DFT results

Within DFT-PBEsol, the neutral Y vacancy (VY) in LaYAuZn (#99) (32 atoms per supercell, pure elements as reference) is found to have an E_form of 1.8 eV.

The (10-10) surface of BaPdAg2 (#166) (8.0 Å thick film) was studied in HSEsol (remark: doubtful: the cells may differ in a second way, such as a distortion that only some of them made, so their differences needn't come from the stated change), where its E_vac − EF equals 3.5 eV.

The neutral Pt vacancy (VPt) (site 1 of 5) in Sc3HfPt12 (#123) (32 atoms per supercell, pure elements as reference) was studied in DFT-PBEsol, where its E_form equals 2.4 eV.

Within DFT-r2SCAN, Hg2SiTe4 (I-42m) (remark: doubtful) is found to have an orientationally averaged effective hole mass (harmonic average) of 0.214 m_e.

The (11-20) surface of PbAl2ZrO6 (#164) (3.4 Å thick film) was studied in HISS+SOC, where its ionization potential (IP) equals 6.1 eV.

Within DFT-r2SCAN, a La-for-Ti substitution (LaTi) in half-Heusler TiPtGe (1 in every 8 substituted) (remark: doubtful: the moment doesn't fit the electron count, so bands are partly filled on this k-mesh) is found to have a theoretical max. energy gap near EF of 0.854 eV and a theoretical highest occupied to lowest unoccupied eigenvalue gap of 0.000 eV.

YAl2InN4 (P2/m) was studied in DFT-PBEsol, where its orientationally averaged effective hole mass (harmonic average) equals 0.560 m_e, its G_VRH equals 123.8 GPa, its VRH-averaged elastic modulus E equals 309.1 GPa, its maximum zone-centre vibrational frequency of the computational cell equals 641.9 cm-1, its Hill-averaged Poisson ratio equals 0.248 and its longitudinal wave velocity of the polycrystalline aggregate equals 7.841 km s⁻¹.

Within DFT-r2SCAN, AgInTeSe (I212121) is found to have a bulk modulus of 45 GPa.

Within DFT-r2SCAN, a neutral Zn vacancy (site 1 of 2) in BaAgZn2 (R3m) (32-atom cell, from the pure elements) is found to have an E_form of 1.0 eV.

The neutral Zn vacancy (VZn) (site 2 of 3) in Sc2Zn3O6 (#160) (44 atoms per supercell) was studied in DFT-r2SCAN, where its cell spin magnetic moment equals 2 Bohr magnetons and its max. atomic spin moment ms equals 0.526 Bohr magnetons.

Within DFT-r2SCAN, the neutral Au vacancy (VAu) (next to 4 Ag and 8 Au) in Au3Ag2 (#83) (30-atom host supercell, Au-rich regime) is found to have an E_form of 0.7 eV.

Within DFT (LDA), a neutral Ga vacancy (site 6 of 7) in Ga7P6Sb (R3m) (42-atom cell, from the pure elements) (remark: doubtful: it includes the strain energy of another functional's geometry) is found to have an E_form of 4.0 eV.

The neutral F vacancy (VF) (site 3 of 5) in Pd2F5 (#2) (28-atom host supercell, F-rich regime) was studied in DFT-HSE06 (remark: doubtful: it includes the strain energy of another functional's geometry), where its E_form equals 0.8 eV.

Within MACE-MPA-0 (machine-learned potential), Y2PbTe4 (#12) is found to have a volume per atom of 37 Å3/atom.

Sc3AuGa2 (#123) was studied in DFT-HSE06, where its theoretical energy band gap equals 0.0 eV.

A Co-for-Pd substitution (CoPd) (site 1 of 4) in keithconnite (Pd20Te7) (1 in every 20 substituted) was studied in rev-vdW-DF2+SOC, where its density of states within about 0.4 eV of the Fermi energy equals 0.550 states/eV per atom, its cell spin magnetic moment equals 1.605 Bohr magnetons, its max. atomic spin moment ms equals 1.502 Bohr magnetons and its max. abs. orbital moment on a single atom equals 0.124 Bohr magnetons.

Within HSE12s, the (010) surface of Rb2CuVS4 (#70) (16.6 Å thick film) is found to have a theoretical energy band gap of 1.8 eV.

Within DFT-HSE06, Cu substituting for Ag in AgAl3As2Te2 (P-4m2) (1 in 4) (remark: doubtful: it includes the strain energy of another functional's geometry) is found to have an energy of substitution of -0.1 eV.

An Ag-for-Ca substitution (AgCa) in CaMgSc4O8 (#160) (1 in every 4 substituted) was studied in r2SCAN0 (remark: doubtful), where its theoretical max. energy gap near EF equals 2.925 eV.

Within DFT-r2SCAN, Ge substituting for P in SrAgP (P63/mmc) (1 in 8) (remark: doubtful: the moment doesn't fit the electron count, so bands are partly filled on this k-mesh) is found to have a theoretical max. energy gap near EF of 0.298 eV and a theoretical highest occupied to lowest unoccupied eigenvalue gap of 0.000 eV.

The (100) surface of K2Sn3Te5 (#12) (6.8 Å thick film) was studied in DFT-r2SCAN, where its ionization potential (IP) equals 3.7 eV.

Within EAM (force field), Ti4Al3 (P63/m) is found to have a G_VRH of 24.88 GPa, a VRH-averaged elastic modulus E of 67.42 GPa, an elastic constant C11 of 111.0 GPa, an elastic constant C12 of 64.51 GPa, an elastic constant C13 of 48.35 GPa and an elastic constant C33 of 155.4 GPa.

Within DFT-r2SCAN, a neutral interstitial H atom (H(i)) in InBi (#87) (24 atoms per supercell) is found to have a maximum atomic displacement in the host lattice of 0.261 Å.

Within DFT (LDA), the (110) surface of MgPd8 (#139) (11.7 Å thick film) is found to have a theoretical energy band gap of 0.0 eV.